Calculated properties

AlSb (space group P42/mnm), (100) surface, 15.0 Å film; PBEsol+D3(BJ); IP: 4.98 eV [experiment: AlSb (phase not stated): ionisation energy = 5.22 eV (photothreshold)]
Zn₅SSe₃Te (space group R3m), (112̄0) slab, 6.0 Å thick; PBEsol; surface energy γ: 0.40 J m⁻²
Ga₂Al₃ (space group R3̄m); PBEsol; mean density of states in a window of roughly ±0.4 eV centred on EF: 0.368 states/eV per atom
Ti₄TaRu₃Cu₂ (space group R3m), (112̄0) slab, 6.5 Å thick; HSE06; mean density of states in a window of roughly ±0.2 eV centred on EF: 0.509 states/eV per atom
Ag₄Cu (space group Pmmm), (110) slab, 6.8 Å thick; r2SCAN; average nearest-neighbour interatomic distance: 2.750 Å; distance between the top and bottom atomic planes of the slab: 4.678 Å; minimum nearest-neighbour distance: 2.613 Å
Ag₂SnTe₃ (space group Fdd2), (010) slab, 20.3 Å thick; PBEsol (remark: doubtful: the gap is so narrow that the bands may be crossed or inverted); computed bandgap: 0.14 eV [experiment: bulk Ag2SnTe3 (phase not stated): band gap = 0.08 eV (thermal gap, transport)]
Ti₃Sn (space group Pm3̄m), point defect Lu_Ti, 1 out of 24; r2SCAN; a-axis length: 4.176 Å; mean dopant-site bond length (CN = 12): 3.025 Å; per-atom volume change ΔV/V0: 1.546 %
YPdSn (space group P31m), Ni substituting for Pd (next to 6 Sn and 3 Y), 1 in 9; HSE06; mean density of states in a window of roughly ±0.4 eV centred on EF: 0.308 states/eV per atom
Ti₃Mn₈Al (space group P3m1), point defect Hf_Ti (next to 3 Al, 12 Mn and 1 Ti), 1 out of 9; EV93; mean density of states in a window of roughly ±0.4 eV centred on EF: 1.137 states/eV per atom
D03 Fe₃Al, point defect Be_Fe (next to 4 Al and 4 Fe), 1 out of 24; r2SCAN (remark: doubtful); substitutional energy: -0.07 eV
PtPdSi₂ (space group Pmc2₁), (010) slab, 18.0 Å thick; PBEsol; vacuum work function: 4.83 eV
FePtCu₂ (space group I4̄m2); HSE06; computed bandgap: 0.00 eV